amorphous In-Ga-Zn-O (In:Ga:Zn = 2:1:1), O atom (neighbours Zn at 1.83 Å (which has 3 O), In at 2.06 Å (5 O), In at 2.17 Å (6 O)), pristine, quenched model 1, 1 eV broadening, energies calibrated against the measured ZnO peak by LAK with a full core hole on r2SCAN geometries (remark: such values missed their lab check; a learned potential made the glass) -> onset of the O K-edge absorption (where the cross-section reaches 0.25 Mb) 531.19 eV, centroid of the O K-edge absorption (over 528 to 548 eV) 538.63 eV, peak energy of the O K-edge absorption (1st of 3 peaks) 533.2 eV, peak energy of the O K-edge absorption (2nd of 3 peaks) 538.3 eV, peak energy of the O K-edge absorption (3rd of 3 peaks) 541.8 eV
clean anatase TiO₂ (101) slab, etch step CH3Cl(g) → CH3 (on 1 O) + Cl (on 1 Ti) (CH3Cl breaking its C-Cl bond), periodic surface cell, 1.16 nm² in area by r2SCAN+rVV10 (remark: not checked against measurements) -> adsorption energy before reaction (negative if bound) -0.61 eV, reaction energy (from the separated reactants to the product) -0.82 eV
gas-phase ligand exchange between RuCl₄ and BH₃ to form RuHCl₃ and BH₂Cl by ωB97M-V//ωB97X-D3(BJ) (remark: not checked against measurements; a ground state's spin is unsure) -> reaction enthalpy at 298 K -85.4 kJ/mol, Gibbs energy of reaction at 100 °C and 1 bar -94.6 kJ/mol, Gibbs energy of reaction at 200 °C and 1 bar -97.3 kJ/mol, Gibbs energy of reaction at 300 °C and 1 bar -100.1 kJ/mol, Gibbs energy of reaction at 400 °C and 1 bar -103.0 kJ/mol
isolated As⁰–Ta⁰ atom pair, spin treatment: unrestricted, state: lowest found by scalar-relativistic r2SCAN -> expectation value of S² (0.35 Å apart) 0.00, expectation value of S² (0.4 Å apart) 0.00, expectation value of S² (0.45 Å apart) 0.00, expectation value of S² (0.5 Å apart) 0.00, expectation value of S² (0.6 Å apart) 0.00, expectation value of S² (0.7 Å apart) 0.00
isolated Cl⁰–Sb⁰ atom pair, lowest-lying state found, measured from the free-atom dissociation limit by scalar-relativistic CCSD(T) (remark: not checked against measurements) -> interaction energy (1.5 Å apart) 17.89 eV, interaction energy (1.6 Å apart) 10.37 eV, interaction energy (1.8 Å apart) 1.978 eV, interaction energy (2 Å apart) -1.518 eV, interaction energy (2.2 Å apart) -2.729 eV
InP (F4̄3m, No. 216), under (111)[112̄] shear, all other stress components relaxed by PBEsol -> true shear stress (at 1.4% shear strain) 0.35 GPa, true shear stress (at 3.5% shear strain) 0.83 GPa, true shear stress (at 7% shear strain) 1.56 GPa, true shear stress (at 10.5% shear strain) 2.19 GPa, true shear stress (at 14% shear strain) 2.71 GPa, true shear stress (at 17.5% shear strain) 3.13 GPa
the gas-phase dissociative electron attachment e⁻ + AuF → Au + F⁻ by r2SCAN-D4//ωB97X-D3(BJ) (remark: not checked against measurements) -> thermochemical threshold energy at 0 K -0.13 eV
the gas-phase dissociation BuPO3H2⁻ → nBu⁻ + PO(OH)2, parent molecule: butylphosphonic acid by ωB97M-V//ωB97X-D3(BJ) (remark: not checked against measurements; more diffuse functions might bind the anion more; the ion is at best metastable) -> dissociation energy at 0 K 3.58 eV
polar orthorhombic (Pca21) HfO₂ with Ba on 9.38% of the cation sites and compensating vacancies on 4.69% of the O sites, zero stress, single Hf₂₉Ba₃O₆₁ SQS, single domain, axis 1 ∥ long axis, axis 3 ∥ P (fluorite reference) by r²SCAN (remark: not checked against measurements; a more distorted form of the stress-free polar phase is lower) -> elastic constant C11 292 GPa, elastic constant C22 305 GPa, elastic constant C33 302 GPa, elastic constant C23 96 GPa, elastic constant C13 83 GPa, elastic constant C12 106 GPa
β-Ga₂O₃, Hᵢ-Li_Ga associate, charge +1, at a 4-fold site of Ga, Cs symmetry, atom: the defect's H, with 1 O as neighbours by r²SCAN (remark: further local modes may be missing) -> distance H···O (to the nearest acceptor that the O-H faces) 2.26 Å, distance O···O (to the nearest acceptor that the O-H faces) 3.05 Å, angle O-H···O (to the nearest acceptor that the O-H faces) 138 degrees
O-deficient orthorhombic Pca2_1 HfO₂ with uncompensated vacancies on 3.12% of the O sites, (111) film at -2% biaxial strain, Hf32O62 cell, uniform polarization reversal through the tetragonal structure by r2SCAN+rVV10 -> volume per cation site (at the transition state) 32.74 Å³, calculated band gap (at the transition state) 1.73 eV
W-for-Ti substitution in amorphous Ti₄₇N₃₃O₂₀, averaged over sites by PBEsol on r2SCAN geometries (remark: not checked against measurements; a learned potential made the glass; sites were chosen for an easy hop of the host's atom) -> binding energy to a neighbouring Ti vacancy (positive if they attract) 0.09 eV
Co (0001), bare, tetrakis(dimethylamido)zirconium adsorbed, 0.84 nm² of surface per supercell by rev-vdW-DF2//r2SCAN+rVV10 (remark: this method missed its lab check on desorption; crowded by its periodic images) -> molecular adsorption energy (negative if bound) -2.36 eV
amorphous In-Ga mixed oxide with a molar In-to-Ga ratio of 1:5, O atom (bonded to 1 In and 2 Ga; 2.68 Å from the defect) at an O vacancy holding one H (charge +1; as H on metal; the missing O was bonded to 3 Ga; nearest metals Ga at 1.8 Å, Ga at 2.2 Å, Ga at 2.3 Å, Ga at 2.8 Å and Ga at 3.4 Å) by r²SCAN (remark: not checked against measurements; a learned potential made the glass; without the cell's charged background, about 0.2 eV higher per unit of positive charge; with the core hole its sign may differ) -> initial-state O 1s binding-energy shift (relative to its element's mean in the defect-free film) 0.01 eV, initial-state O 1s binding-energy shift (relative to the same atom without the defect) 0.12 eV
TiSi (Pnma, No. 62), bound N–vacancy pair, with the vacancy on the Ti site,, N coordination: 2 Si + 3 Ti, incl. E_f of the Ti vacancy, μ_N from N₂(g), μ_Ti from elemental Ti by RPBE on rescaled r2SCAN geometries (remark: not checked against measurements) -> solution energy (without zero-point energy) 3.42 eV, solution energy (with zero-point energy from r2SCAN) 3.43 eV
gaseous [V(SH)4]2 by ωB97M-V//PBE0-D3(BJ) (remark: a ground state's spin is unsure) -> ground-state spin multiplicity 3